DFT results

r2SCAN+D4 gives a CdGeI3(0001) slab (P-31m, trigonal) a surface energy of 0.1 J/m2.
r²SCAN predicts that an AcPt2Sn2(51-1) slab (C2/m, monoclinic) has a surface energy of 0.8 J/m2.
r²SCAN gives the (001) surface of LaZrTa5W3 (P4/nmm) a surface energy of 0.7 J/m2.
r2SCAN+rVV10 gives a Hf2Cd(001) slab (I4/mmm, tetragonal) a surface energy of 1.6 J/m2.
r2SCAN+rVV10 predicts that an AcS(10-11) slab (P6_3/mmc, hexagonal) has a surface energy of 0.9 J/m2.
r2SCAN+rVV10 predicts that the (001) surface of Ta9P (P4/nmm) has a surface energy of 0.7 J/m2.
r2SCAN+rVV10 predicts that a zinc-blende beryllium selenide(110) slab (F-43m, cubic) has a surface energy of 0.7 J/m2.
r2SCAN+rVV10 gives the (331) surface of rock-salt LaO (Fm-3m) a surface energy of 1.4 J/m2.
r2SCAN+rVV10 gives a TiAl3-type TaPd3(001) slab a surface energy of 2.5 J/m2.
rev-vdW-DF2 gives the (20-1) surface of BaTeI (C2/m) a surface energy of 0.2 J/m2.
r2SCAN+rVV10 predicts that a PoOCl2(001) slab (P2_1/m, monoclinic) has a surface energy of 0.1 J/m2.
r2SCAN+rVV10 gives the (001) surface of CsPt5GaSb2 (P4/mmm) a surface energy of 0.4 J/m2.
r²SCAN predicts that a Ca3IrO(110) slab (Pm-3m, cubic) (a different cut) has a surface energy of 1.1 J/m2.
r2SCAN+rVV10 predicts that the (10-11) surface of BaSn2H (P3m1) has a surface energy of 0.4 J/m2.
r²SCAN gives a Sr2Rh3Ge(0001) slab (R-3m, rhombohedral) a surface energy of 1.0 J/m2.
r²SCAN gives a W3B(170) slab (Cmcm, orthorhombic) a surface energy of 3.3 J/m2.
r²SCAN predicts that a D023-ZrGa3(110) slab has a surface energy of 1.3 J/m2.
r²SCAN predicts that an OsPS(100) slab (P2_1/c, monoclinic) has a surface energy of 1.0 J/m2.
r2SCAN+rVV10 gives a Pd3BiH(221) slab (Pm-3m, cubic) a surface energy of 0.9 J/m2.
r²SCAN predicts that a LaNi2Si2(001) slab (I4/mmm, tetragonal) (spin-unpolarized) has a surface energy of 1.5 J/m2.
r2SCAN+rVV10 predicts that the (0001) surface of Pd5Pb4 (P-3m1) has a surface energy of 0.4 J/m2.
r2SCAN+rVV10 gives a Zr2GaC(10-12) slab (P6_3/mmc, hexagonal) a surface energy of 2.2 J/m2.
r²SCAN gives a LiIr2Al(100) slab (Fm-3m, cubic) a surface energy of 2.3 J/m2.
r²SCAN predicts that a CsCl-type ScMg(111) slab has a surface energy of 1.3 J/m2.